Simulation summary

We ran PET-MAD, on structures that it relaxed and DFT didn't on the (131) surface of Pt4AuZn (Cmmm) (remark: on (131), nearest to Pt) and found that its energy of CH4's fragments side by side by a learned potential, which relaxed the structures is -0.07 eV.

When BeCdGe₂Sb₄ (I-4, no. 82) is calculated with the study of doping limits (r²SCAN, against HSE06's band edges), the n-type doping limit below the conduction-band bottom is 0.03 eV and the p-type doping limit above the valence-band top is -0.26 eV.

When the (11-20) face of rhodium aluminum germanide (Rh₄AlGe₃) (R3, no. 146) is calculated with r2SCAN meta-GGA, the surface energy is 1.44 J/m2.

We ran r2SCAN meta-GGA on calcium platinum germanide (CaPt₂Ge₂) (P4/nmm, no. 129) and found that its volume is 18.8 Å³/atom.

When cadmium tin telluride (Cd₃₂SnTe₃₁) (P-43m, no. 215) is calculated with r²SCAN+rVV10, the volume is 34.7 Å³/atom.

We ran RPA, on RPBE's structures on the (211) face of Zr-Ni-Ir compound Zr₄NiIr (I422, no. 97) and found that its adsorption energy of CO in the RPA is -3.27 eV.

When the (210) face of manganese iron tin nitride (Mn₆FeSnN₂) (Fm-3m, no. 225) is calculated with r2SCAN meta-GGA, the surface energy is 1.53 J/m2.

When Cd(SH)Cl (P6₃mc, no. 186) is calculated with r²SCAN+rVV10, the volume is 20.1 Å³/atom.